We ran r2SCAN on ScS$_{2}$ (C2/m) and found that its mean electronic relative permittivity is 8.010 and its long-wavelength refractive index (mean over directions) is 2.830.